Simulation summary

Crystal	Case	Functional	Remark	Result
5-layer stack of WS2 in AbA CaC AbA BaB AbA stacking	anion positions in capital letters, lowest atomic plane first	r2SCAN+rVV10	-	lattice constant (fixed at the lone layer's) 3.173 Å
stack of α-In2Se3-type In2S3 (fourfold side down), α-In2Se3-type In2S3 (fourfold side up) and α-In2Se3-type In2S3 (fourfold side down) (bottom to top) in AbBcA BaCcB CaAbC stacking	anion positions in capital letters, lowest atomic plane first	r2SCAN+rVV10	not checked against measurements	lattice constant (fixed at the lone layer's) 3.868 Å; magnitude of the electrostatic potential step across a lone α-In2Se3-type In2S3 layer on this lattice 1.64 V; interlayer binding energy (per interface) 15.85 meV/Å²; electrostatic potential step (vacuum above minus below) -1624.2 mV; out-of-plane 2D polarization (positive upward) -14.381 pC/m
4-layer WSe2 van der Waals homostructure in AbA-CaC-AcA-CaC registry	anion positions in capital letters, lowest atomic plane first	DFT-LDA	not checked against measurements	lattice constant (fixed at the lone layer's) 3.252 Å; electrostatic potential step (vacuum above minus below) 66.1 mV; out-of-plane 2D polarization (positive upward) 0.585 pC/m
bilayer of α-In2Se3 (fourfold side down) sliding from AbBcA BcCaB to AbBcA CaAbC stacking	anion positions in capital letters, lowest atomic plane first	optB86b-vdW	not checked against measurements; a layer's own planes slip at some shifts, so it may keep its form only by symmetry	lattice constant (fixed at the lone layer's) 4.047 Å
a 5-layer stack of BN in Ab Bc Ab Ba Ac stacking	sites lettered from the bottom, anions in capitals	optB86b-vdW	not checked against measurements	lattice constant (fixed at the lone layer's) 2.510 Å; interlayer binding energy (per interface) 25.51 meV/Å²; electrostatic potential step (vacuum above minus below) 139.0 mV; out-of-plane 2D polarization (positive upward) 1.231 pC/m
a parallel bilayer of InSe sliding from AbbA BccB to AbbA CaaC stacking	under a vertical pressure of 8 GPa, sites lettered from the bottom, anions in capitals	DFT-LDA	not checked against measurements	lattice constant (fixed at the lone layer's) 3.951 Å; change in the electrostatic potential step (vacuum above minus below) 44.6 mV; switchable 2D polarization (half the magnitude of the change in the vertical dipole per area) 0.197 pC/m; sliding barrier 117.12 meV per unit cell; sliding barrier per area 8.662 meV/Å²; peak interlayer shear stress 1981 MPa
5-layer stack of MoS2 in AbA CaC AbA CaC AcA stacking	anion positions in capital letters, lowest atomic plane first	DFT-LDA	not checked against measurements	lattice constant (fixed at the lone layer's) 3.120 Å; electrostatic potential step (vacuum above minus below) 83.4 mV; out-of-plane 2D polarization (positive upward) 0.738 pC/m
stack of MoS2, WS2 and WS2 (bottom to top) in AbA BaB CbC stacking	atomic planes listed from the bottom, A/B/C for anions, layers strained to share one in-plane unit cell	DFT-LDA	not checked against measurements	lattice constant 3.127 Å; electrostatic potential step (vacuum above minus below) 119.6 mV; out-of-plane 2D polarization (positive upward) 1.059 pC/m
antiparallel bilayer of H-MoTe2 sliding from AbA BaB to AbA CbC stacking	anion positions in capital letters, lowest atomic plane first	optB86b-vdW	not checked against measurements	lattice constant (fixed at the lone layer's) 3.518 Å
anti-aligned bilayer SnSe2 under interlayer sliding (initial stacking AbC AcB, final stacking AbC BaC)	under a normal load of 8 GPa, stacking sequence read from the bottom, uppercase = anion	rev-vdW-DF2	not checked against measurements	lattice constant (fixed at the lone layer's) 3.838 Å; change in the electrostatic potential step (vacuum above minus below) -145.2 mV; switchable 2D polarization (half the magnitude of the change in the vertical dipole per area) 0.643 pC/m; 2D elastic constant C11 of one layer 62.0 N/m; 2D elastic constant C12 of one layer 14.7 N/m
parallel bilayer of ZrS2 on H-MoTe2 sliding from AbA BcA to AbA CaB stacking	atomic planes listed from the bottom, A/B/C for anions, layers strained to share one in-plane unit cell	DFT-LDA	not checked against measurements	lattice constant 3.529 Å
monolayer CuInP2S6 in the CuInP2S6-type structure	initially polar structure relaxed under +2% biaxial strain, P pointing up	GGA-PBEsol	not checked against measurements	lattice constant 6.169 Å; thickness between its outer atomic planes 3.33 Å; out-of-plane 2D polarization (positive upward) 3.850 pC/m; electrostatic potential step (vacuum above minus below) 0.434 V; mean in-plane 2D stress (positive if tensile) 1.59 N/m
anti-aligned bilayer HfSe2 under interlayer sliding (initial stacking AbC AcB, final stacking AbC BaC)	under a normal load of 8 GPa, stacking sequence read from the bottom, uppercase = anion	optB86b-vdW	not checked against measurements	lattice constant (fixed at the lone layer's) 3.728 Å; change in the electrostatic potential step (vacuum above minus below) -194.9 mV; switchable 2D polarization (half the magnitude of the change in the vertical dipole per area) 0.863 pC/m; 2D elastic constant C11 of one layer 73.1 N/m; 2D elastic constant C12 of one layer 13.6 N/m
bilayer of GaSe-type In2SSe (S-In-In-Se from the bottom) on InSe sliding from AbbA BccB to AbbA CaaC stacking	atomic planes listed from the bottom, A/B/C for anions, layers strained to share one in-plane unit cell	optB86b-vdW	not checked against measurements	lattice constant 3.982 Å; change in the electrostatic potential step (vacuum above minus below) -22.1 mV; switchable 2D polarization (half the magnitude of the change in the vertical dipole per area) 0.098 pC/m
parallel bilayer of H-WTe2 on H-MoTe2 sliding from AbA BcB to AbA CaC stacking	atomic planes listed from the bottom, A/B/C for anions, layers strained to share one in-plane unit cell	r2SCAN+rVV10	not checked against measurements	lattice constant 3.538 Å; biaxial strain of the H-MoTe2 layer 0.06 %; biaxial strain of the H-WTe2 layer -0.06 %; change in the electrostatic potential step (vacuum above minus below) 101.3 mV; switchable 2D polarization (half the magnitude of the change in the vertical dipole per area) 0.449 pC/m; interlayer binding energy (in AbA CaC stacking) 21.17 meV/Å²
a bilayer of H-MoSTe (Te-Mo-S from the bottom) on WSe2 sliding from AbA BaB to AbA CbC stacking	sites lettered from the bottom, anions in capitals, strained to a common lattice	r2SCAN+rVV10	not checked against measurements	lattice constant 3.325 Å; biaxial strain of the WSe2 layer 0.66 %; biaxial strain of the H-MoSTe (Te-Mo-S from the bottom) layer -0.74 %; magnitude of the electrostatic potential step across a lone H-MoSTe layer on this lattice 1.536 V; change in the electrostatic potential step (vacuum above minus below) 26.1 mV; switchable 2D polarization (half the magnitude of the change in the vertical dipole per area) 0.116 pC/m